Simulation summary

When the (3 3 -1)-oriented surface of metallic rhodium (Rh) [Fm-3m] (unreconstructed, vicinal to (110)) is calculated with r²SCAN+rVV10 on rescaled PBEsol geometries (remark: not checked against measurements; run without spin, though a magnetic state lies lower), the surface energy is 2.94 J/m².
When a 2-atom Co cluster on monolayer MoTe2 (lowest form found, unreacted with the surface) is calculated with PBEsol (remark: the same calculation in r2SCAN+rVV10 missed its lab check; an atom lies within the surface; a much lower form may have been missed; rests on an intact structure that is metastable against reacting with the surface; a cluster changed between flat and heaped in this method; the flat form isn't level), the energy per atom relative to the bulk metal is 1.79 eV and the binding energy per atom against free atoms (positive if bound) is 4.03 eV.
We ran rev-vdW-DF2 on the band of the antisymmetric C-H stretch of CH3 bonded to Si (6 modes per cell) at the reacting site after the step O-H* + SiMe3(NMe2) → O-SiMe3* + HNMe2 on OH-terminated monoclinic ZrO2(001) (7.5 bridging OH nm⁻²) (1.1 nm² cell) (remark: such values missed their lab check in r2SCAN+rVV10; the product may have lower forms) and found that its harmonic wavenumber (intensity-weighted mean) is 3006 cm-1.
When the reaction Zr(SCH3)3* + CH3SH(g) → Zr(SCH3)4* + H* (on O) at a top Zr atom (originally bonded to 6 O) on bare monoclinic ZrO2(-111) (1.33 nm² cell) is calculated with RPBE//r²SCAN+rVV10 (remark: not checked against measurements; a state may be metastable), the reaction energy of the ligand's uptake is -0.81 eV.